Calculated properties

Task: estimate the DFT-r2SCAN result for GaCuSeS [Pmm2].
Answer: total magnetic moment per atom 0.0 μB per atom

Q: What does r2SCAN+rVV10 give for Ag2ZnSiTe4 [I-42m]?
A: The total magnetic moment per atom is 0.0 μB per atom.

Q: What does DFT-r2SCAN give for VTi<sub>3</sub>C<sub>2</sub>Sb<sub>2</sub> [P3m1]?
A: The total magnetic moment per atom is 0.0 μB per atom.

Task: estimate the DFT-r2SCAN result for LuCuGe [P-6m2].
Answer: total magnetic moment per atom 0.0 μB per atom

Task: estimate the r2SCAN+rVV10 result for HgP<sub>2</sub> [P6<sub>3</sub>/mmc].
Answer: total magnetic moment per atom 0.0 μB per atom

Task: estimate the DFT-r2SCAN result for Tl<sub>2</sub>AgLa [I4/mmm].
Answer: total magnetic moment per atom 0.0 μB per atom

Task: estimate the r2SCAN+rVV10 result for TiSc<sub>4</sub>N<sub>5</sub> [I4/mmm].
Answer: total magnetic moment per atom 0.0 μB per atom

Q: What does optB86b-vdW give for Si2Te [P2/c]?
A: The total magnetic moment per atom is 0.0 μB per atom.

Q: What does DFT-r2SCAN give for Sc<sub>2</sub>TeS<sub>2</sub> [Fddd]?
A: The total magnetic moment per atom is 0.0 μB per atom.

Q: What does r2SCAN+U give for CoBiTeO<sub>6</sub> [P-31c]?
A: The total magnetic moment per atom is 0.0 μB per atom.

Task: estimate the r2SCAN+rVV10 result for Sn<sub>2</sub>InS<sub>4</sub> [C2/m].
Answer: total magnetic moment per atom 0.0 μB per atom

Task: estimate the DFT-r2SCAN result for Ni<sub>3</sub>GeS<sub>4</sub> [C2].
Answer: total magnetic moment per atom 0.0 μB per atom

Task: estimate the DFT-HSE06 result for SnHgCuAgTe<sub>4</sub> [I-4].
Answer: total magnetic moment per atom 0.0 μB per atom

Q: What does DFT-r2SCAN give for SnIrLa [P-62m]?
A: The total magnetic moment per atom is 0.0 μB per atom.

Q: What does DFT-r2SCAN give for α-MnTe [P6<sub>3</sub>/mmc]?
A: The total magnetic moment per atom is 0.0 μB per atom.

Q: What does DFT-r2SCAN give for Ti3InC4 [Pm-3m]?
A: The total magnetic moment per atom is 0.0 μB per atom.

Q: What does DFT-r2SCAN give for IrRb<sub>2</sub>N<sub>2</sub> [P-3m1]?
A: The total magnetic moment per atom is 0.0 μB per atom.

Task: estimate the r2SCAN+rVV10 result for Ga<sub>2</sub>Ge<sub>4</sub>O<sub>12</sub> [P-1].
Answer: total magnetic moment per atom 0.0 μB per atom

Q: What does vdW-DF3-opt2 give for GaGeS [R-3m]?
A: The total magnetic moment per atom is 0.0 μB per atom.

Q: What does DFT-r2SCAN give for La3BiSe2 [P-3m1]?
A: The total magnetic moment per atom is 0.0 μB per atom.

Task: estimate the r2SCAN+rVV10 result for Mo2TeSe3 [Pbcm].
Answer: total magnetic moment per atom 0.0 μB per atom

Q: What does r2SCAN+U give for double perovskite CoCa<sub>2</sub>TeO<sub>6</sub>?
A: The total magnetic moment per atom is 0.0 μB per atom.

Task: estimate the DFT (LDA) result for CrHfSi [Pnma].
Answer: total magnetic moment per atom 0.0 μB per atom

Task: estimate the DFT-r2SCAN result for IrCa<sub>6</sub>Sr<sub>2</sub> [Fm-3m] (remark: the magnetic order is undecided).
Answer: total magnetic moment per atom 0.0 μB per atom

Q: What does r2SCAN+rVV10 give for Sm3WO6(BO3) [P63] (remark: 4f moments left out)?
A: The total magnetic moment per atom is 0.0 μB per atom.

Task: estimate the r2SCAN+rVV10 result for CaSi<sub>7</sub>N<sub>10</sub> [Pc].
Answer: total magnetic moment per atom 0.0 μB per atom

Q: What does DFT-r2SCAN give for Pd2SbTe [P-6m2]?
A: The total magnetic moment per atom is 0.0 μB per atom.

Task: estimate the r2SCAN+rVV10 result for ordered Mg<sub>0.5</sub>Zn<sub>0.5</sub>S [I-42d].
Answer: total magnetic moment per atom 0.0 μB per atom

Task: estimate the DFT-r2SCAN result for AlPdTm [Pnma] (remark: 4f moments left out).
Answer: total magnetic moment per atom 0.0 μB per atom

Q: What does DFT-r2SCAN give for BaLaPd2As2 [P-3m1]?
A: The total magnetic moment per atom is 0.0 μB per atom.

Q: What does DFT-r2SCAN give for Sn<sub>2</sub>AuRh [P-3m1]?
A: The total magnetic moment per atom is 0.0 μB per atom.

Q: What does r2SCAN+U give for CrPdF<sub>6</sub> [P-1]?
A: The total magnetic moment per atom is 0.0 μB per atom.